Simulation summary

We ran r2SCAN+SOC on a neutral Ga vacancy (10-fold site) in CaPdGa11 (P-1) (26-atom cell, from the pure elements) (remark: doubtful: it includes the strain energy of another functional's geometry) and found that its E_f is -0.26 eV. When a neutral Ga-on-Al antisite in Al2GaB3N6 (P31m) (36-atom cell, from the pure elements) is calculated with GGA-PBEsol, the E_f is 1.92 eV.